DFT results

Q: What does r2SCAN+rVV10 give for BaSb2O6 [P-31m]?
A: The magnetic moment per atom is 0.00 μB/atom.

Q: What does PBE give for orthorhombic Zr$_3$Ru$_2$Pd [Cmmm]?
A: The magnetic moment per atom is 0.00 μB/atom.

Q: What does r2SCAN+rVV10 give for BaZnSb8 [P4/nmm]?
A: The magnetic moment per atom is 0.00 μB/atom.

Q: What does r2SCAN+rVV10 give for rhombohedral Sb$_2$SeS$_2$ [R3m]?
A: The magnetic moment per atom is 0.00 μB/atom.

Task: estimate the r2SCAN result for rhombohedral Mn$_2$Co$_3$Ge [R$\bar{3}$m].
Answer: magnetic moment per atom 2.14 μB/atom

Task: estimate the r2SCAN result for monoclinic CsTaWO$_6$ [Cm].
Answer: magnetic moment per atom 0.00 μB/atom

Task: estimate the r2SCAN result for tetragonal Ba$_3$TiO$_4$(O$_2$) [P4/mmm].
Answer: magnetic moment per atom 0.00 μB/atom

Task: estimate the r2SCAN+rVV10 result for trigonal Mg$_2$Ga$_2$Se$_5$ [P$\bar{3}$m1].
Answer: magnetic moment per atom 0.00 μB/atom

Task: estimate the r2SCAN+rVV10 result for trigonal SrPbSn [P$\bar{3}$m1].
Answer: magnetic moment per atom 0.00 μB/atom

Q: What does PBE give for K4LiBi2 [R-3m]?
A: The magnetic moment per atom is 0.00 μB/atom.

Q: What does r2SCAN give for TiNbAl2 [P4/mmm]?
A: The magnetic moment per atom is 0.00 μB/atom.

Task: estimate the r2SCAN result for monoclinic Li$_4$Ba$_3$Si$_2$N$_6$ [C2/m].
Answer: magnetic moment per atom 0.00 μB/atom

Task: estimate the rev-vdW-DF2 result for Na4H2O [R-3m].
Answer: magnetic moment per atom 0.00 μB/atom

Task: estimate the r2SCAN+D4 result for rhombohedral CuNbCl$_3$F$_3$ [R3].
Answer: magnetic moment per atom 0.00 μB/atom

Q: What does r2SCAN give for SnWO4 [Pmmn]?
A: The magnetic moment per atom is 0.00 μB/atom.

Q: What does r2SCAN+rVV10 give for Sn3AsBr3 [R3m, rhombohedral]?
A: The magnetic moment per atom is 0.00 μB/atom.